DFT results

- (001) face of bare monoclinic HfO2, ordered monolayer of the amine C4H11N (R-NH2 → RNH2*, R = butyl), molecular coverage 2.53 nm⁻², 2 per periodic cell: rev-vdW-DF2 (remark: this kind of calculation missed its lab check; includes a rearrangement of the surface) monolayer thickness (from the uncoated surface's top atom to the molecules', not counting H) 3.6 Å
- α-quartz SiO2(0001) with 9.7 geminal OH groups per nm², etch step (*O)2Si(OH)2 + HI(g) → (*O)2SiI(OH) + H2O(g) (HI replacing OH), 1.44 nm² surface cell: r²SCAN+rVV10 (remark: the saddle covers only a later part of the step) Bader charge of the reacting Si atom at the transition state 3.09 e, Bader charge of the reacting O atom at the transition state -1.21 e, Bader charge of the reacting I atom at the transition state -0.56 e, Bader charge of the reacting H atom at the transition state 0.58 e
- CH3C(O)CHC(CH2)O(ads) → CH3C(O)CHCCH2(ads) + O(ads) on the Mo(321) surface: RPBE//rev-vdW-DF2 activation barrier from the adsorbed reactant 0.40 eV
- a-InGaZnO4 model prepared by cooling at 3 K/ps, O atom (bonded to 2 In, 1 Ga and 1 Zn; to 1 In, 1 Ga and 1 Zn without the defect; 2.85 Å from the defect) at interstitial H (charge -1; as H on metal; nearest metals Zn at 1.6 Å, Zn at 1.8 Å, Ga at 3.0 Å, Zn at 3.4 Å and Zn at 3.4 Å): r²SCAN (remark: such values missed their lab check; a learned potential made the glass; usually not the lowest form at this charge; includes a lasting rearrangement of the glass) quadrupole coupling C_Q of ¹⁷O 2.38 MHz, field-gradient asymmetry η 0.26
- symmetric Σ51 (117) [1-10] tilt boundary in fcc copper: RPBE (remark: not checked against measurements; the cut leaves faces that lie above the crystal's plain ones) work of separation 2.14 J/m²
- amorphous Al2O3 with 7.2 F per nm², surface Al atom (bonded to F and 4 O, and to Cl of the adsorbate; 1.8 Å below the adsorbate-free surface's top heavy atom) beside intact adsorbed SiH2Cl2, coverage 0.90 per nm²: r²SCAN ΔSCF on r²SCAN+rVV10 geometries (remark: its lab check passed, but had no case like this; one small patch, and a learned potential made the glass; the surface is metastable, as it has a lower form; its calibration, in a metal, may not carry over) core-level Al 2p3/2 binding energy (from the vacuum level of the adsorbate-free surface, calibrated to one measured line) 81.92 eV
- (0001) face of ruthenium with 25% of its hcp hollows filled by oxygen in a 2×2 superstructure, Si atom (bonded to 3 C and Cl) of intact adsorbed SiMe3Cl, adsorbate coverage of 0.99 per nm²: r²SCAN ΔSCF on r²SCAN+rVV10 geometries (remark: not checked against measurements; at best metastable, as a reacted form is lower) core-level Si 2p3/2 binding-energy shift (relative to Si bonded to 3 C and Cl in gaseous SiMe3Cl, after adding the adsorbate-free surface's work function) -0.49 eV, initial-state part of the Si 2p3/2 shift (relative to Si bonded to 3 C and Cl in gaseous SiMe3Cl, after adding the adsorbate-free surface's work function) 1.28 eV, final-state (screening) part of the Si 2p3/2 shift (relative to Si bonded to 3 C and Cl in gaseous SiMe3Cl, after adding the adsorbate-free surface's work function) -1.77 eV
- bare TiSi2(001) in the C54 phase, tetrakis(dimethylamido)hafnium adsorbed on a full inhibitor layer of pyridine (bound by pyridine → C5H4N* + H*; 3.8 per nm²), 1.57 nm² supercell: rev-vdW-DF2//r²SCAN+rVV10 (remark: not checked against measurements; the slab has a lower form) molecular adsorption energy (negative if bound) -0.60 eV